Within r²SCAN, the (11-20) Na2TaVSe4 surface (space group P-6m2, hexagonal) (5.2 Å film) is found to have a mean distance to the nearest neighbour of 2.560 Å, a distance between the film's outermost nuclei of 4.045 Å and a shortest distance between two atoms of 2.334 Å.
A (100) film of Ta2WTiC4 (about 9 Å thick, with V for the outermost Ti) was studied in PBEsol, where its mean distance to the nearest neighbour equals 2.077 Å, its height between the outermost atoms equals 6.700 Å and its distance from a replaced site to the nearest atom of the rest of the film equals 1.956 Å.
The (110) surface of MnFe2PtNi2 (space group P4mm) (3.7 Å film) was studied in PBEsol (remark: not the ground state), where its mean distance to the nearest neighbour equals 2.414 Å, its distance between the film's outermost nuclei equals 2.141 Å and its shortest distance between two atoms equals 2.345 Å.
the (11-20) SrAuBi surface (space group P63mc, hexagonal) (9.6 Å film) was studied in PBEsol, where its mean distance to the nearest neighbour equals 2.940 Å, its distance between the film's outermost nuclei equals 7.649 Å and its shortest distance between two atoms equals 2.844 Å.
Within PBEsol, a film with its surfaces parallel to the (11-20) planes of barium fluorotitanate (BaTiF6) (about 7 Å thick, with Br for the outermost F) is found to have a mean distance to the nearest neighbour of 2.122 Å, a height between the outermost atoms of 7.910 Å and a distance from a replaced site to the nearest atom of the rest of the film of 2.440 Å.
Within r²SCAN, the (100) CoPTe surface (space group Pca21, orthorhombic) (8.7 Å film) is found to have a mean distance to the nearest neighbour of 2.282 Å, a distance between the film's outermost nuclei of 7.408 Å and a shortest distance between two atoms of 2.124 Å.
the (010) ordered In0.5Ga0.5P0.5As0.5 surface (space group Pmm2, orthorhombic) (10.2 Å film) was studied in HSE06, where its mean distance to the nearest neighbour equals 2.469 Å, its distance between the film's outermost nuclei equals 8.998 Å and its shortest distance between two atoms equals 2.375 Å.
A two-dimensional structure of cadmium diiodide (CdI2) (space group P-3m1, trigonal) (4 layers) was studied in HSE06+D3, where its mean distance to the nearest neighbour equals 3.001 Å, its height between the outermost atoms equals 24.43 Å and its mean spacing of the layers equals 7.004 Å.
the (11-20) ordered Cd0.25Zn0.75Se0.75Te0.25 surface (space group P3m1, trigonal) (4.1 Å film) was studied in HSE06, where its mean distance to the nearest neighbour equals 2.439 Å, its distance between the film's outermost nuclei equals 3.172 Å and its shortest distance between two atoms equals 2.382 Å.
A (110)-oriented surface of lautite (CuAsS) (5.3 Å film) was studied in PBEsol, where its mean distance to the nearest neighbour equals 2.251 Å, its distance between the film's outermost nuclei equals 3.972 Å and its shortest distance between two atoms equals 2.164 Å.
the (110) Sr2OTe surface (space group Cmcm, orthorhombic) (8.1 Å film) was studied in HSE06, where its mean distance to the nearest neighbour equals 2.503 Å, its distance between the film's outermost nuclei equals 6.988 Å and its shortest distance between two atoms equals 2.164 Å.
Within r²SCAN, the (100) surface of Ca2Ag3In2 (space group C2/m) (15.3 Å film) is found to have a mean distance to the nearest neighbour of 2.922 Å, a distance between the film's outermost nuclei of 13.61 Å and a shortest distance between two atoms of 2.788 Å.